Computed values

compound & symmetry & case & functional & remark & result \\
\hline
surface reaction CoH(PF₃)₄_ads → Co(PF₃)₄_ads + H_ads on single-crystal Co(0001) & - & - & rev-vdW-DF2 & this method puts whole depositions too far uphill & reaction energy (each species adsorbed separately) -0.72 eV \\
cubic yttria & Ia3̄, No. 206 & Ge_Y–Hf_Y, charge -1, spin 1/2, on the Y site with 6 O at a mean 2.28 Å and the Y site with 6 O at a mean 2.28 Å, about C1 symmetry, nucleus: O with 3 Y at 2.14 to 2.21 Å, 3.39 Å from the atom with the most spin & r2SCAN on HSE06 geometries & in a test radical the isotropic part was over 25% off the all-electron value & isotropic ¹⁷O hyperfine coupling a -13.9 MHz; axial ¹⁷O hyperfine coupling b (A∥ = a + 2b) -2.32 MHz \\
α-cristobalite SiO₂(101) surface with 4.9 single silanol groups per nm² & - & band of the wag of CH2 bonded to C and N (one mode per cell) at the reacting site before the step O-Hf(NEtMe)(OH)2* + H2O → O-Hf(OH)3* + HNEtMe (earlier: Hf(NEtMe)4 binds at O-H and loses NEtMe as HNEtMe, then H2O replaces the grafted group's NEtMe with OH, releasing HNEtMe (twice)), lateral cell size 1.6 nm² & r2SCAN+rVV10 & such values missed their lab check in r2SCAN+rVV10 & harmonic wavenumber 1370 cm-1 \\
low-density amorphous structure of InGaZnO₄ at 4.75 grams per cubic centimetre & - & Zn atom (neighbours O at 1.85, 1.88 and 1.89 Å; nearest metal Zn at 2.73 Å; 2.55 Å from the defect) at an O vacancy with two H 3.0 Å away (charge +1; as H2; the missing O was bonded to 1 Ga and 2 Zn; the metals nearest to the vacant site are Ga at 1.8 Å, Zn at 2.6 Å, Zn at 2.8 Å, In at 3.1 Å and Ga at 3.7 Å) & DFT (r2SCAN) & not checked against measurements; a learned potential made the glass; the structure isn't a minimum in HSE06; the isotropic part lacks core polarization; this form is never the stable one in HSE06 & isotropic ⁶⁷Zn hyperfine coupling -2.3 MHz; principal ⁶⁷Zn hyperfine value (smallest in size) 0.4 MHz; principal ⁶⁷Zn hyperfine value (middle in size) -2.5 MHz; principal ⁶⁷Zn hyperfine value (largest in size) -4.6 MHz \\
saturated AlN(101̄0) with one Al–NH₂ bond per topmost Al and one N–H bond per topmost N & - & band of the N-H stretch of weakly hydrogen-bonded NH bonded to Al and Hf (one mode per cell) at the reacting site before the step N-H* + N-Hf(NH2)3* → (N)2Hf(NH2)2* + NH3 (earlier: HfCl4 binds at N-H and loses Cl as HCl, then NH3 replaces the grafted group's Cl with NH2, releasing HCl (three times)), lateral cell size 0.9 nm² & r2SCAN+rVV10 & - & mean length of the stretching bonds 1.020 Å; Cartesian force constant between the bond's two atoms (along the bond) 39.4 eV/Å²; hydrogen-bond length from H to N 2.27 Å \\
amorphous ternary oxide containing gallium and zinc in a mole ratio of 2 to 1 & - & O atom (bonded to 2 Ga and 1 Zn; 3.11 Å from the defect) at interstitial H (charge -1; as a hydroxyl; nearest metals Ga at 2.5 Å, Zn at 2.6 Å, Ga at 2.7 Å, Zn at 2.7 Å and Zn at 2.9 Å) & LAK on r2SCAN geometries & such values missed their lab check; a learned potential made the glass; metals trap two of the electrons; includes a lasting rearrangement of the glass & quadrupole coupling C_Q of ¹⁷O 4.79 MHz \\
alpha-Al2O3 & R-3c & Si on Al's site next to Zr on Al's site, in its lowest form at each charge & hybrid DFT (HSE06) & not checked against measurements & change in formation energy at a hydrostatic volume change of -1.5% (charge -2, Fermi level at the valence band top) 646 meV; change in formation energy at a hydrostatic volume change of +1.5% (charge -2, Fermi level at the valence band top) -640 meV; change in formation energy at -2% biaxial strain in the (001) plane (charge -2, Fermi level at the valence band top) 1713 meV; change in formation energy at +2% biaxial strain in the (001) plane (charge -2, Fermi level at the valence band top) -2091 meV; change in formation energy at -1% strain under uniaxial stress along [100] in the most favourable orientation (charge -2, Fermi level at the valence band top) 290 meV; change in formation energy at +1% strain under uniaxial stress along [100] in the most favourable orientation (charge -2, Fermi level at the valence band top) -378 meV \\
a single Co adatom on Cu(111) with Ag in a quarter of its top layer & - & - & r2SCAN+rVV10 & not checked against measurements; the added element's arrangement is assumed & hopping diffusion barrier in the easiest direction 0.460 eV \\
hydroxylated anatase TiO₂(001) slab with 4.7 terminally bound OH per nm² of surface & - & O atom (in C11H18OTi; bonded to C and Ti) of the adsorbed product of the step O-H* + O-Ti(C5Me5)(OMe)2* → (O)2Ti(C5Me5)(OMe)* + MeOH (earlier: Ti(C5Me5)(OMe)3 binds at O-H and loses OMe as MeOH), adsorbed at a surface density of 0.78 × 10¹⁴ per cm² & r2SCAN ΔSCF on r2SCAN+rVV10 geometries & not checked against measurements; the real surface's full reconstruction is left out; the product may have lower forms & core-level O 1s binding-energy shift (relative to O bonded to C and Ti in gaseous Ti(C5Me5)(OMe)3) 0.61 eV; initial-state part of the O 1s shift (relative to O bonded to C and Ti in gaseous Ti(C5Me5)(OMe)3) 1.85 eV; final-state (screening) part of the O 1s shift (relative to O bonded to C and Ti in gaseous Ti(C5Me5)(OMe)3) -1.24 eV \\
clean Al(111) surface & - & Cl atom (in AlCl2; bonded to Al) of the adsorbed product of the step AlCl3 → AlCl2* + Cl*, adsorbed at a surface density of 0.91 × 10¹⁴ per cm² & PBEsol ΔSCF on r2SCAN+rVV10 geometries & its lab check passed, but had no case like this; the product may have lower forms & core-level Cl 2p3/2 binding energy (from the Fermi level, calibrated to one measured line) 198.87 eV \\
Σ9 (552)/(-1-12)[1-10] asymmetric tilt grain boundary in bcc Ta & - & - & LAK + Landauer transport & the same calculation in r2SCAN missed its lab check; may depend on the cell's size & specific resistance 1.34 fΩ m²; mean electron reflection probability (incident from the (552) grain) 68.6 %; mean electron reflection probability (incident from the (-1-12) grain) 69.0 %; Landauer conductance per area 0.5114 ×10¹⁵ S/m² \\
dissociation of MoOCl₃* into MoOCl₂* and Cl* on the Si-terminated Mo₃Si(110) surface precovered with 17.7 Si atoms/nm² & - & simulation cell of 1.35 nm² in the surface plane & optB88-vdW//rev-vdW-DF2 & the same calculation in rev-vdW-DF2 missed its lab check on clean surfaces' barriers; the surface itself rearranges; the layer rearranges into a higher form than its reference, and a lower one may exist; the search may have missed a lower arrangement of the layer; only an estimate, as no saddle converged & reverse activation barrier from the separately adsorbed products 0.39 eV; energy of the transition state relative to the gas-phase reactant -2.80 eV; energy of the transition state less that on the clean surface, both relative to the gas 0.26 eV \\
one Cl atom on free-standing monolayer h-BN with a four-atom hole (one N and its three neighbours) whose 6 rim atoms are replaced by O & - & landing-site geometry & r2SCAN+rVV10 & - & distance from the sheet's mid-plane 2.49 Å; Bader charge of Cl -0.13 e; magnetic moment in the PAW sphere of Cl 0.64 μB; shortest distance from the guest Cl to the sheet's O 2.57 Å; largest displacement of an atom of the sheet 0.07 Å; net spin moment 1 μB \\
Mo(110) with half a monolayer of O adsorbed at three-fold hollows in a (2×1) pattern & - & surface O atom (bonded to 3 Mo, and to Hf of the adsorbate; 0.1 Å above the adsorbate-free surface's top heavy atom; one of 2 alike) beside intact adsorbed Hf(NEtMe)4, adsorbed at a surface density of 0.55 × 10¹⁴ per cm² & r2SCAN ΔSCF on r2SCAN+rVV10 geometries & its lab check passed, but had no case like this; at best metastable, as a reacted form is lower & core-level O 1s binding energy (from the Fermi level, calibrated to one measured line) 530.54 eV \\
SiH₃N(CH₃)₂* dissociating to SiH₂N(CH₃)₂* + H* on Ni/Si-terminated NiSi(111) at 1.9 acac/nm² & - & 1.54 nm² cell, acac: acetylacetonate & rev-vdW-DF2 & this method missed its lab check on clean surfaces' barriers; the saddle has no imaginary mode on a rigid slab; it binds differently on the clean surface; the clean surface's cell may differ in width; the clean surface's value is doubtful & energy of the transition state less that on the clean surface, both relative to the gas 1.00 eV \\
HfZrO4 & Pc & Al on Zr's site next to N on O's site, polar orthorhombic phase, Hf and Zr in alternate (001) planes, charge +1, at a 3-fold site of O, C1 symmetry & PBEsol at r2SCAN's lattice & - & bond length N-O (at the defect) 1.408 Å; mean distance from Al to 2 O neighbours (for the defect's Al) 1.848 Å \\